Simulation summary

Q: What does hybrid DFT (HSE06) give for CdBePH (space group P3m1)?
A: The D(E) averaged from about 0.2 eV below to about 0.2 eV above EF is 0.107 states/eV per atom.

Task: estimate the DFT-PBEsol result for LaPd4Zn (space group Cmmm) (-1.5% biaxial strain in the (100) plane).
Answer: D(E) averaged from about 0.2 eV below to about 0.2 eV above EF 0.376 states/eV per atom, E(ε) − E(0) 5.625 meV atom⁻¹ and average in-plane stress (tensile positive) -3.463 GPa

Q: What does MS-PBEl give for tetragonal AuMoZr2 (space group P4/mmm) ([100]–[001] shear strain: +0.75%)?
A: The D(E) averaged from about 0.2 eV below to about 0.2 eV above EF is 0.778 states/eV per atom, the Fermi velocity averaged over the Fermi surface is 4.015 10⁵ m/s, the E(ε) − E(0) is 0.107 meV atom⁻¹ and the shearing stress (τ) is 0.254 GPa.

Task: estimate the r²SCAN+SOC result for tetragonal Al4Fe5Si (space group P4/mmm).
Answer: D(E) averaged from about 0.2 eV below to about 0.2 eV above EF 0.726 states/eV per atom, largest local magnetic moment (spin contribution) 0.978 Bohr magnetons and largest magnitude of the atomic orbital moment μL 0.046 Bohr magnetons